Computed values

RPBE//rev-vdW-DF2 gives the reaction Rh(EtCp)(cod)* → Rh(cyclo[C(CHCH3)CHCHCHCH])(cod)* + H* on Rh(100) (cod: 1,5-cyclooctadiene) a transition-state energy referenced to the vapour-phase reactant of 0.47 eV.

r2SCAN+rVV10//rev-vdW-DF2 gives the reaction AlH3(N(CH3)3)* → AlH3* + N(CH3)3* on Al/Cu-terminated θ-CuAl2(101) (remark: the same calculation in rev-vdW-DF2 missed its lab check; the barrier may be far too high, as the path may not begin at the reactant's lowest pose; it probably has a faster way to split) a transition-state energy referenced to the vapour-phase reactant of -0.60 eV.